Computed values

At the HISS level, interstitial H next to interstitial N in monoclinic HfO2 (space group P21/c) (net spin 0 μB at charge 0 and 1 μB at charge -1) (remark: a lower electronic state was found; one charge is never the lowest (negative U); the host also self-traps holes; such barriers missed their lab check, and real ones can be far lower) shows a classical h⁺ capture barrier (CCD curve crossing, q_initial = -1) of 0.28 eV.